Computed values

With PET-OMAD-S (machine-learned potential), we obtain for trigonal ZnCdO2 (space group P3m1) (-2.25% biaxial strain in the (0001) plane) a volume of 13.5 Å³ per atom. With DFT (PBEsol), we obtain for orthorhombic Al2PbS4 (space group Cccm) a volume of 22.5 Å³ per atom. With DFT (PBEsol), we obtain for tetragonal NbTaY2O8 (space group P-4m2) (-0.5% biaxial strain in the (100) plane) a volume of 14.5 Å³ per atom. With PET-OMat-S (machine-learned potential), we obtain for tetragonal NbTi3ZrN5 (space group I4mm) (+1.5% biaxial strain in the (001) plane) a volume of 10.7 Å³ per atom.